Calculated properties

Measurements on Si0.5Ge0.5 (alloy, amorphous) find an optical gap of 1.43 eV (film, hydrogenated a-Si,Ge:H, about 50 at.% Ge, magnetron sputtered, Tauc plot). When zinc-blende Si₀.₅Ge₀.₅ (F4̄3m) is calculated with PBEsol0, the calculated widest gap near the Fermi level is 1.938 eV and the calculated gap between filled and empty levels is 1.938 eV.

We ran RPBE on Ge4STe3 (Pm) and found that its calculated widest gap near the Fermi level is 0.505 eV and its calculated gap between filled and empty levels is 0.505 eV.